Calculated properties

Calculations on WFe3Si2 (P4/mmm) with r²SCAN (remark: metallic, and in good metals electrons carry most of the heat) yield a bulk-to-shear modulus ratio of 1.52, a longitudinal sound velocity of 6.49 km/s, a transverse wave speed cT of 3.84 km/s, a mean sound speed of 4.26 km/s, a Debye temperature of 567 K and a lower limit of lattice thermal conductivity of 1.6 W m⁻¹ K⁻¹. Calculations on Sr5Bi2O2 (P4/mmm) with r2SCAN+rVV10 yield a bulk-to-shear modulus ratio of 1.72, a longitudinal sound velocity of 3.84 km/s, a transverse wave speed cT of 2.20 km/s, a mean sound speed of 2.44 km/s, a Debye temperature of 238 K and a lower limit of lattice thermal conductivity of 0.49 W m⁻¹ K⁻¹. Calculations on La4Al3Sn (Pmm2) with r²SCAN (remark: metallic, and in good metals electrons carry most of the heat) yield a bulk-to-shear modulus ratio of 1.80, a longitudinal sound velocity of 4.13 km/s, a transverse wave speed cT of 2.33 km/s, a mean sound speed of 2.60 km/s, a Debye temperature of 247 K and a lower limit of lattice thermal conductivity of 0.50 W m⁻¹ K⁻¹. Calculations on CaPtGa (Pnma) with r²SCAN (remark: metallic, and in good metals electrons carry most of the heat) yield a bulk-to-shear modulus ratio of 3.60, a longitudinal sound velocity of 3.85 km/s, a transverse wave speed cT of 1.73 km/s, a mean sound speed of 1.95 km/s, a Debye temperature of 215 K and a lower limit of lattice thermal conductivity of 0.56 W m⁻¹ K⁻¹. With r²SCAN, we obtain for BiZn2VO6 (P-1) a bulk-to-shear modulus ratio of 2.47, a longitudinal sound velocity of 4.53 km/s, a transverse wave speed cT of 2.32 km/s, a mean sound speed of 2.60 km/s, a Debye temperature of 329 K and a lower limit of lattice thermal conductivity of 0.92 W m⁻¹ K⁻¹. With r²SCAN, we obtain for Sc4Ni3Ir (Pmmm) (remark: metallic, and in good metals electrons carry most of the heat) a bulk-to-shear modulus ratio of 2.36, a longitudinal sound velocity of 5.33 km/s, a transverse wave speed cT of 2.77 km/s, a mean sound speed of 3.10 km/s, a Debye temperature of 367 K and a lower limit of lattice thermal conductivity of 0.96 W m⁻¹ K⁻¹. With r²SCAN, we obtain for Mn5GeSi2 (Amm2) (remark: metallic, and in good metals electrons carry most of the heat) a bulk-to-shear modulus ratio of 1.74, a longitudinal sound velocity of 6.23 km/s, a transverse wave speed cT of 3.55 km/s, a mean sound speed of 3.95 km/s, a Debye temperature of 499 K and a lower limit of lattice thermal conductivity of 1.3 W m⁻¹ K⁻¹. Calculations on Sr3Ir2Sn4 (C2/m) with r²SCAN (remark: metallic, and in good metals electrons carry most of the heat) yield a bulk-to-shear modulus ratio of 2.07, a longitudinal sound velocity of 3.47 km/s, a transverse wave speed cT of 1.88 km/s, a mean sound speed of 2.10 km/s, a Debye temperature of 208 K and a lower limit of lattice thermal conductivity of 0.44 W m⁻¹ K⁻¹. Calculations on ordered CaGa0.75Al0.25 (Pmm2) with r²SCAN (remark: metallic, and in good metals electrons carry most of the heat) yield a bulk-to-shear modulus ratio of 1.40, a longitudinal sound velocity of 4.82 km/s, a transverse wave speed cT of 2.92 km/s, a mean sound speed of 3.23 km/s, a Debye temperature of 323 K and a lower limit of lattice thermal conductivity of 0.67 W m⁻¹ K⁻¹. With r²SCAN, we obtain for Eu3Ga2P4 (C2/c) a bulk-to-shear modulus ratio of 1.69, a longitudinal sound velocity of 4.24 km/s, a transverse wave speed cT of 2.44 km/s, a mean sound speed of 2.71 km/s, a Debye temperature of 281 K and a lower limit of lattice thermal conductivity of 0.62 W m⁻¹ K⁻¹. With r²SCAN, we obtain for ZrMn6Ge5Sb (P-6m2) (remark: metallic, and in good metals electrons carry most of the heat) a bulk-to-shear modulus ratio of 1.48, a longitudinal sound velocity of 5.51 km/s, a transverse wave speed cT of 3.28 km/s, a mean sound speed of 3.63 km/s, a Debye temperature of 441 K and a lower limit of lattice thermal conductivity of 1.1 W m⁻¹ K⁻¹. Calculations on ScZn2Ge2 (Cmcm) with r²SCAN (remark: metallic, and in good metals electrons carry most of the heat) yield a bulk-to-shear modulus ratio of 1.50, a longitudinal sound velocity of 5.11 km/s, a transverse wave speed cT of 3.03 km/s, a mean sound speed of 3.36 km/s, a Debye temperature of 392 K and a lower limit of lattice thermal conductivity of 0.96 W m⁻¹ K⁻¹.